We ran r2SCAN on GeSi3 (space group Pmc21) (+6.75% shear strain between [001] and [100]) and found that its lowest optical phonon at the zone centre (negative if imaginary) is 82.02 cm⁻¹.
Experiment gives O2Sn (P42/mnm) an electronic permittivity of 4.1 (approximate value). Experiment gives O2Sn (tetragonal, P42/mnm) a refractive index of 1.997 (293 K). When O2Sn (space group P42/nmc) is calculated with r2SCAN, the lowest optical phonon at the zone centre (negative if imaginary) is -52.27 cm⁻¹, the mean electronic relative permittivity is 4.749 and the long-wavelength refractive index (mean over directions) is 2.179.
We ran Tersoff (force field) on wurtzite OZn (space group P63mc) (biaxially strained by -3% in the (0001) plane) and found that its lowest optical phonon at the zone centre (negative if imaginary) is -83.73 cm⁻¹.
We ran MACE-MPA-0 (machine-learned potential) on GeHfO8Si2 (space group I-4m2) and found that its lowest optical phonon at the zone centre (negative if imaginary) is -109.3 cm⁻¹.
When GeS4Sb2 (space group I-4m2) is calculated with RPBE, the lowest optical phonon at the zone centre (negative if imaginary) is -177.4 cm⁻¹.
We ran PBE on monoclinic AgO (biaxially strained by -0.8% in the (001) plane) and found that its lowest optical phonon at the zone centre (negative if imaginary) is 54.62 cm⁻¹.
When corundum-type In2O3 is calculated with PET-MAD-S 1.6 (machine-learned potential), the lowest optical phonon at the zone centre (negative if imaginary) is 131.1 cm⁻¹.
Experimentally, unstrained BP (zincblende, F-43m) has an electronic permittivity of 8.6. When zinc-blende BP (-1.5% [111] uniaxial strain) is calculated with PBEsol, the lowest optical phonon at the zone centre (negative if imaginary) is 814.1 cm⁻¹ and the mean electronic relative permittivity is 9.341.
We ran PET-MAD-S 1.6+D3(BJ) (machine-learned potential) on ordered GaTe0.25Se0.5S0.25 (space group P3m1) (biaxially strained by -3.6% in the (0001) plane) and found that its lowest optical phonon at the zone centre (negative if imaginary) is 18.99 cm⁻¹.
We ran MACE-MPA-0 (machine-learned potential) on HfN3Si2 (space group I4/mmm) and found that its lowest optical phonon at the zone centre (negative if imaginary) is -389.8 cm⁻¹.
When Ge3In2O6 (space group I4/mmm) is calculated with r2SCAN, the lowest optical phonon at the zone centre (negative if imaginary) is -203.3 cm⁻¹.
We ran r2SCAN+rVV10 on I2NbO (space group C2) (-2% [001] uniaxial strain) and found that its lowest optical phonon at the zone centre (negative if imaginary) is 53.72 cm⁻¹.